- SrPdCl6 (R-3m, rhombohedral): r2SCAN+rVV10 conduction-band effective mass parallel to the ab plane 0.48 m₀, me* along c 0.32 m₀